Calculated properties

Compound, Symmetry, System, Method, Remark, Result
zinc blende ZnO with Mg on 66.7% of the cation sites, -, "stress-free, one quasi-random Mg32Zn16O48 cell", r²SCAN, the same calculation in HSE06 missed its lab check, computed E_gap (counting any defect levels) 2.86 eV
adsorbate-free α-Al2O3(0001) surface, -, "reaction MoCl5 → MoCl4* + Cl* (dissociative adsorption), 1.37 nm² cell", ωB97M-V//r2SCAN+rVV10, not checked against measurements, "adsorption energy prior to reaction, negative for binding -3.20 eV"
YF3 (bulk), Pnma, etch reaction YF3(s) + pyridine(g) → YF3(py)(g) (py = pyridine), r2SCAN+rVV10, -, overall energy of reaction per atom etched 3.34 eV
Si-terminated TaSi2(10-12) surface with one Si atom at 1.9 Å depth replaced by S, -, -, RPBE on rescaled rev-vdW-DF2 geometries, the same calculation in rev-vdW-DF2 missed its lab check on pure metals, "E_f(S_Si) referenced to H2S(g) − H2(g) and solid Si 0.82 eV; seg. energy (ref. like site at depth 4.2 Å, negative favors this site) -0.42 eV"